Computed values

| Crystal | System | Functional | Remark | Result |
|---|---|---|---|---|
| CH3F on 1 ML H-capped Si(111) (one H atop each top Si) | intact molecule, surface coverage 0.87 nm^-2 | HSE06-D3//r2SCAN+rVV10 | not checked against measurements | adsorption energy (negative if bound) -0.14 eV |
| SiH2Cl2 on amorphous SiO2 carrying OSiMe3 and OH at 2.1 and 2.1 per nm², respectively | intact molecule, surface coverage 0.69 nm^-2 | RPBE-D3//r2SCAN+rVV10 | not checked against measurements; distant slab atoms move, so it may depend on the cell's size; one small patch, and a learned potential made the glass; the surface is metastable, as it has a lower form | adsorption energy (negative if bound) -0.44 eV |
| SiBr3N(CH3)2* on Si-terminated TiSi2(021) (C49 phase, cell with a < c < b) | - | RPBE//rev-vdW-DF2 | the same calculation in rev-vdW-DF2 missed its lab check | adsorption energy (negative if bound) 0.35 eV; formation energy (against CH4(g), NH3(g), SiH4(g), HBr(g) and H2(g)) 0.27 eV |
| In(NMe2)3 adsorbed on bare amorphous InGaZnO4 | intact molecule, surface coverage 0.86 nm^-2 | ωB97M-V//r2SCAN+rVV10 | not checked against measurements; one small patch, and a learned potential made the glass; counts from the monomer, though the vapour can be largely dimers | adsorption energy (negative if bound) -4.73 eV |
| SiH(NMe2)3 adsorbed on bare bixbyite Y2O3(111) | coverage 0.52 per nm², intact | RPBE-D3//r2SCAN+rVV10 | not checked against measurements; at best metastable, as a reacted form is lower in r2SCAN+rVV10 | adsorption energy (negative if bound) -1.47 eV |
| SnCl4 adsorbed on fluorinated α-Al2O3(0001), with 15.3 bridging F per nm² | coverage 0.73 per nm², intact | rev-vdW-DF2//r2SCAN+rVV10 | not checked against measurements | adsorption energy (negative if bound) -0.30 eV |
| WCl5 adsorption complex on OH-covered amorphous HfO2, with 6.7 OH groups/nm² | intact molecule, surface coverage 0.84 nm^-2 | HSE06-D3//r2SCAN+rVV10 | not checked against measurements; one small patch, and a learned potential made the glass; a bond of the surface opens | adsorption energy (negative if bound) -3.20 eV |
| AlHCl2/Mo(110) | - | optB88-vdW//rev-vdW-DF2 | the same calculation in rev-vdW-DF2 missed its lab check; some starts fell apart, so it may be short-lived | adsorption energy (negative if bound) -2.54 eV; formation energy (against Al(s), HCl(g) and H2(g)) -4.45 eV |